DFT results

rev-vdW-DF2 predicts that an ordered monolayer of the thiol C8H18S (R-SH → RS* + ½ H2, R = octyl) on bare CoSi2(111), ending in a Si-Co-Si trilayer (3.28 molecules per nm², 2 per cell) (remark: this kind of calculation missed its lab check; such tilts were far too large) has a mean tilt of the tails from the surface normal of 55.5 degrees.
r²SCAN predicts that interstitial Mn at the 90° Shockley partial in Si (space group Fd-3m) (Burgers vector 1/6⟨112⟩, line along ⟨110⟩, glide plane (111), core structure: glide set, with the double-period reconstruction, one defect per 15.4 Å of line) (remark: this method missed its lab check) has a binding energy to the dislocation (positive if they attract, charge +1) of 0.33 eV, a binding energy to the dislocation (positive if they attract, charge +2) of 0.28 eV and a binding energy to the dislocation (positive if they attract, charge 0) of 0.26 eV.